* PdPt6Rh5 (space group Immm): DFT (r2SCAN) field gradient Vzz (Pd) -0.65 ×10²¹ V/m², field gradient's asymmetry (Pd) 0.69, quadrupole coupling size (Pd) 10.4 MHz, highest NQR line (Pd) 2.90 MHz
* BaCuMg2Se4 (space group Cmcm): DFT (r2SCAN) field gradient Vzz (Ba) -2.03 ×10²¹ V/m², field gradient's asymmetry (Ba) 0.17, quadrupole coupling size (Ba) 11.6 MHz, highest NQR line (Ba) 5.83 MHz, field gradient Vzz (Cu) 2.71 ×10²¹ V/m², field gradient's asymmetry (Cu) 0.92
* Ba2Pd3P (space group Pmm2): DFT (r2SCAN) field gradient Vzz (P) -3.75 ×10²¹ V/m², field gradient's asymmetry (P) 0.61
* HgGaSeBr (space group P3m1): r2SCAN+rVV10 field gradient Vzz (Br) 48.8 ×10²¹ V/m², field gradient's asymmetry (Br) 0.00, quadrupole coupling size (Br) 365 MHz, highest NQR line (Br) 182 MHz
* YSc2Mg (space group P4mm): DFT (r2SCAN) field gradient Vzz (Y) -2.49 ×10²¹ V/m², field gradient's asymmetry (Y) 0.00, field gradient Vzz (Mg) -0.58 ×10²¹ V/m², field gradient's asymmetry (Mg) 0.00, quadrupole coupling size (Mg) 2.80 MHz, highest NQR line (Mg) 0.840 MHz
* InZr (space group P4/mmm): DFT (r2SCAN) field gradient Vzz (Zr) 5.28 ×10²¹ V/m², field gradient's asymmetry (Zr) 0.00, quadrupole coupling size (Zr) 22.5 MHz, highest NQR line (Zr) 6.75 MHz, field gradient Vzz (In) -14.9 ×10²¹ V/m², field gradient's asymmetry (In) 0.00
* InIrPdZn (space group Pmmm): DFT (r2SCAN) field gradient Vzz (Pd) 8.60 ×10²¹ V/m², field gradient's asymmetry (Pd) 0.35, quadrupole coupling size (Pd) 137 MHz, highest NQR line (Pd) 40.2 MHz, field gradient Vzz (Zn) 3.98 ×10²¹ V/m², field gradient's asymmetry (Zn) 0.29
* Ca2La2Pd3 (space group R-3m): DFT (r2SCAN) field gradient Vzz (Ca) -2.24 ×10²¹ V/m², field gradient's asymmetry (Ca) 0.00, quadrupole coupling size (Ca) 2.21 MHz, highest NQR line (Ca) 0.473 MHz, field gradient Vzz (La) 7.73 ×10²¹ V/m², field gradient's asymmetry (La) 0.00